compound & space group & functional & result \\
\hline
MgNiGe$_3$As$_4$ & P3m1 & r²SCAN+rVV10 & mean atomic volume 21 Å³ per atom \\
SrBiCoSbO$_6$ & Pbca & r²SCAN+U & mean atomic volume 14 Å³ per atom \\
Be2TeSe & I-42d & diffusion Monte Carlo on cohesion (with LDA's fixed nodes, against r²SCAN) & cohesive energy correction ΔE$_{coh}$ from diffusion quantum Monte Carlo -0.10 eV/atom \\
Hg$_2$Cd$_3$SeS$_4$ & I-4m2 & HSE06 & calculated VBM–CBM gap 1.0 eV \\